First-principles data

We ran r2SCAN meta-GGA on a neutral Ru vacancy in Nb3Ru (Pm-3n) (32-atom cell) and found that its mean outward displacement of first-shell atoms from the defect site is 0.030 angstrom and its maximum host-atom displacement is 0.031 angstrom.

When a neutral Nb-site vacancy (site 3 of 3) in ordered Ta₀.₁₂₅Nb₀.₈₇₅ (I4/mmm, no. 139) (32-site supercell) is calculated with r2SCAN meta-GGA, the mean outward displacement of first-shell atoms from the defect site is -0.030 angstrom and the maximum host-atom displacement is 0.054 angstrom.

We ran r2SCAN meta-GGA on a neutral Ga-site vacancy in Au1 Ga2 Pt1 (P3̄m1, no. 164) (36-site supercell) and found that its mean outward displacement of first-shell atoms from the defect site is -0.001 angstrom and its maximum host-atom displacement is 0.068 angstrom.

When a neutral Cu-site vacancy in Cu2 Sc1 Si2 (I4/mmm, no. 139) (25-site supercell) is calculated with r2SCAN meta-GGA, the mean outward displacement of first-shell atoms from the defect site is -0.148 angstrom and the maximum host-atom displacement is 0.153 angstrom.

We ran r2SCAN meta-GGA on a neutral Rh-site vacancy (14-fold site) in Au1 Rh4 Ti3 (R3̄m, no. 166) (32-site supercell) and found that its mean outward displacement of first-shell atoms from the defect site is -0.038 angstrom and its maximum host-atom displacement is 0.137 angstrom.

When neutral Ni on the Ag site in Ag2 Cu3 Ni1 Sn2 (Pmm2, no. 25) (32-site supercell) is calculated with r2SCAN meta-GGA, the mean outward displacement of first-shell atoms from the defect site is -0.087 angstrom and the maximum host-atom displacement is 0.172 angstrom.

When a neutral Y vacancy (site 1 of 2) in Y8InSn5 (I-4) (28-atom cell) is calculated with r2SCAN meta-GGA, the mean outward displacement of first-shell atoms from the defect site is -0.103 angstrom and the maximum host-atom displacement is 0.438 angstrom.

We ran DFT (PBEsol) on a neutral Ni-site vacancy (next to 11 Al and 1 Ni) in Al8 Ni3 (C2/m, no. 12) (33-site supercell) and found that its mean outward displacement of first-shell atoms from the defect site is 0.011 angstrom and its maximum host-atom displacement is 0.104 angstrom.